Calculated properties

PBEsol predicts that EuBaTi2O6 in P4/mmm has a largest on-site spin moment of 6.438 μB.
PBE gives CoNiF4 in Cmmm, no. 65 (+1.2% (001) biaxial strain) a largest on-site spin moment of 2.514 μB, a strain energy per atom of 1.479 meV/atom and a ⟨σ_∥⟩ (tension positive) of 1.669 GPa.
PBEsol gives Ni20B6Sn3 in Fm-3m, no. 225 (uniaxial strain ε = -1.5% along [111]) a largest on-site spin moment of 0.046 μB, a strain energy per atom of 1.814 meV/atom and a σ_uniaxial (tensile > 0) of -3.780 GPa.
PBEsol predicts that Ca3Mg3Gd2 in R-3m, no. 166 has a largest on-site spin moment of 6.930 μB.
r²SCAN gives Mn3NF12 in Im-3m, no. 229 a largest on-site spin moment of 3.740 μB.
WC gives HfNiGe in F-43m (on the lattice of HfNiSn) a largest on-site spin moment of 0.000 μB.
r²SCAN gives Cs4FeO3 in P-1, no. 2 a largest on-site spin moment of 3.500 μB.
SCAN gives MnTe in P63/mmc, no. 194 a largest on-site spin moment of 4.114 μB. Experiment gives it an ordered moment of 5 μB (NiAs type, for Mn).
PBEsol predicts that rutile MnF2 (+1.2% (001) biaxial strain) (remark: not the ground state) has a largest on-site spin moment of 4.480 μB, a strain energy per atom of 0.892 meV/atom and a ⟨σ_∥⟩ (tension positive) of 1.272 GPa. Experimentally, unstrained MnF2 (rutile, P42/mnm) has an ordered moment of 5 μB (for Mn).
HSE06 predicts that VOCl in Pmmn, no. 59 (-2.4% (001) biaxial strain) has a largest on-site spin moment of 1.875 μB. When unstrained VOCl (orthorhombic, Pmmn) is measured, the ordered moment is 1.48 μB (for V, 4 K).
PBE predicts that MnRuIrSn7 in Fmm2, no. 42 has a largest on-site spin moment of 2.240 μB.
PBE gives W2MoCo20C6 in Fm-3m, no. 225 a largest on-site spin moment of 0.870 μB.
LDA (VWN) predicts that EuCo2Si2 in I4/mmm, no. 139 has a largest on-site spin moment of 6.534 μB.
PBE gives Ti6Co7Ga16 in Fm-3m a largest on-site spin moment of 0.000 μB.
r²SCAN gives Ag4FeF7 in F-43m, no. 216 a largest on-site spin moment of 4.240 μB.
r²SCAN gives NaMn2BiO4 in P4/nmm a largest on-site spin moment of 4.390 μB.